tetragonal FeZnMg6O8 (P4/mmm) by HSE06 hybrid DFT → max. abs. magnetic moment per Fe atom (within atomic spheres) 3.44 Bohr magnetons
monoclinic CaCo4Te4O12Cl2 (C2/c) by HSE06 hybrid DFT → max. abs. magnetic moment per Co atom (within atomic spheres) 2.60 Bohr magnetons
orthorhombic VOF (Ama2) by HSE06 hybrid DFT → max. abs. magnetic moment per V atom (within atomic spheres) 1.52 Bohr magnetons
cubic CrTl2I6 (Fm-3m) by HSE06 hybrid DFT → max. abs. magnetic moment per Cr atom (within atomic spheres) 3.10 Bohr magnetons